Si3N4, recoiling N atom, β-Si3N4 structure, off the threefold axes, bonded to 3 Si, 182-atom cell at 0 K, kicked about 3° off the line of one of its bonds, towards that neighbour, 3° from pointing at a bonded neighbour, 90° from the c axis, on a line that passes 0.1 Å from the Si atom 1.7 Å ahead; r2SCAN molecular dynamics (remark: not checked against measurements; from the kinematics of one head-on collision with a free atom); minimum Xe ion energy to give the threshold recoil (for any lasting damage) 129 eV; minimum electron energy to give the threshold recoil (for any lasting damage) 233 keV